Calculated properties

Calculations on the band of the skeletal bend at CH bonded to two C and Ir (mixed with the skeletal bend at Ir bonded to four C and O; the 3rd highest in wavenumber of 4 such; one mode per cell) at the reacting site after the step O-H* + Ir(MeCp)(chd) → O-Ir(chd)* + MeCpH (chd = 1,3-cyclohexadiene) on α-cristobalite SiO2(101) surface with 4.9 single silanol groups per nm² (lateral cell size 1.6 nm²) with rev-vdW-DF2 (remark: not checked against measurements; the product may have lower forms) yield a surface-normal component of the infrared intensity per cell of 0.1 km/mol.
With HSE06-D3//r2SCAN+rVV10, we obtain for Si2H6 adsorbed on the clean m-HfO2(001) surface (coverage 0.95 per nm², reacted: split into Si2H5 (on Hf and O) and H (on Hf), 1 Si-H bond opened) (remark: not checked against measurements; the surface is metastable, as it has a lower form; other products may be lower) an E_ads for reactive adsorption from the gas phase (negative if exothermic) of -2.36 eV.
With RPBE, we obtain for F interface diffusion at the Cu(111) ∥ TaN(0001) CSL interface (WC-type TaN, N termination) (lattices matched 4:3 by surface cells, in-plane rotation 30°, TaN lattice strained to fit by -0.6% and -0.6%) (remark: the same calculation in r2SCAN missed its lab check; an idealized interface; some host atoms leave their sites in the lowest form) a segregation energy referenced to the solute's lowest-energy site in bulk Cu (negative values favor segregation) of -0.69 eV.
With CCSD(T) with measured sublimation enthalpies and rev-vdW-DF2's formation energy of the solid, we obtain for the reaction 11/2 Al(N(CH3)2)3(g) + Ni(CH2CHCH2)Cp(g) → NiAl3(s) + 5/2 AlCp(g) + 12 CH3NCH2(g) + 9/2 HCN(g) + 16 H2(g) an enthalpy of reaction at 298 K of 26.49 eV.
With r2SCAN+rVV10, we obtain for the band of the bend of CH bonded to two C and Ru (mixed with the antisymmetric deformation of CH3 bonded to C; C-C stretch of C bonded to two C and O; the highest in wavenumber of 4 such; one mode per cell) at the reacting site after the step Cu(acac)2 → Cu(acac)* + acac* on Ru(0001) with no preadsorbed species (lateral cell size 1.0 nm²) (remark: not checked against measurements; the product may have lower forms) a surface-normal component of the infrared intensity per cell of 10 km/mol.
With r2SCAN+rVV10, we obtain for the reaction N-H* + B(NMe2)3 → N-B(NMe2)2* + HNMe2 (first ligand exchange) on β-phase Si3N4(0001) at coverages of 6.0 NH2 nm⁻² and 6.0 NH nm⁻² (periodic cell with a 1.50 nm² cross section) (remark: not checked against measurements) a pre-reaction adsorption energy (negative = energetically favorable) of -0.80 eV, a ΔE_rxn (separated reactants → separated products) of -0.05 eV, a ΔE_rxn from separated reactants to products still adsorbed on the surface of -0.42 eV and a desorption energy of the gaseous byproduct of 0.37 eV.
With ωB97M-V/C-PCM//B3LYP-D4, we obtain for the aqueous cleavage of the Sn-O bond of Sn(OH)3-OGa(OH)2(H2O) (a cluster model of an oxide of In, Ga, Zn or Sn, such as IGZO or ITO) by HF2⁻ (3 further explicit waters, etchant at 1 mol/L, a path on which the metal first binds the new group) (remark: this method missed its lab check; the metal has fewer neighbors than in many solids, so may react far more easily than its film; the metal may hold too few waters; ωB97M-V's barriers on metals are below measured ones; forms with a further bridge, which can be much lower, were left out) a Gibbs free energy of activation ΔG‡ at 25 °C for the greatest climb from the reactants or any previously reached minimum of 39.1 kJ/mol and a log10(k_Eyring/s⁻¹) per bond at 25 °C with 1 mol/L etchant of 5.9.
Calculations on the reaction CH3C(O)OOH + Si(OH)3(SiH(SiH3)2) → CH3COOH + Si(OH)3(OSiH(SiH3)2) in water (purely implicit solvation in pure water, undissociated molecules at 1 M) with ωB97M-V/SMD//B3LYP-D4 (remark: checked against only a few measurements) yield a ΔG at 25 °C of -523.0 kJ/mol and a reaction energy (electronic, no ZPE or thermal corrections) of -533.0 kJ/mol.
Calculations on an O atom (neighbours In at 2.06 Å (which has 5 O), In at 2.15 Å (6 O), In at 2.20 Å (6 O), In at 2.36 Å (6 O)) in amorphous In-Ga oxide (In:Ga = 2:1) (defect-free, quenched sample 3, 1 eV broadening, energy scale calibrated to ZnO's measured peak) with r2SCAN with half a core hole (remark: such values missed their lab check; a learned potential made the glass) yield an oxygen K-edge XAS onset (0.25 Mb cross-section threshold) of 531.20 eV, a center of gravity of the O K-edge absorption from 528 to 548 eV of 538.37 eV, a position of the 1st of 3 absorption peaks at the O K edge of 533.0 eV, an O K-edge NEXAFS peak energy (2nd peak out of 3) of 535.2 eV and an O K-edge absorption peak energy (3rd of 3 peaks) of 539.0 eV.
With rev-vdW-DF2, we obtain for the band of the torsion of CH3 bonded to two Rh (one mode per cell) at the reacting site after the step AlMe3 → AlMe2* + Me* on Rh(111) with no preadsorbed species (lateral cell size 1.0 nm²) (remark: not checked against measurements; the product may have lower forms) a surface-normal component of the infrared intensity per cell of 0.0 km/mol.
With rev-vdW-DF2, we obtain for one Na adatom on TiN(111) fully covered with NH at the bulk-continuation N sites (remark: the same calculation in r2SCAN+rVV10 missed its lab check on barriers; an idealized termination) a minimum activation energy for surface diffusion by hopping of 0.272 eV.
Calculations on an O atom (bonded to 1 In and 4 Zn; 2.81 Å from the defect) at interstitial H (charge -1; as a hydroxyl; nearest metals Zn at 2.3 Å, Zn at 2.4 Å, Zn at 2.5 Å, Zn at 2.6 Å and In at 2.8 Å) in amorphous mixed oxide of indium, gallium and zinc in the atomic proportions 2:1:3 with r²SCAN (remark: not checked against measurements; a learned potential made the glass; metals trap two of the electrons, and in HSE06 such forms are almost never as stable as charge +1; includes a lasting rearrangement of the glass; without the cell's charged background, about 0.2 eV higher per unit of positive charge; with the core hole its sign may differ) yield an initial-state O 1s core-level binding energy shift relative to the O average in the defect-free film of 0.16 eV and an initial-state O 1s core-level binding energy shift relative to the same atom in the defect-free structure of -0.61 eV.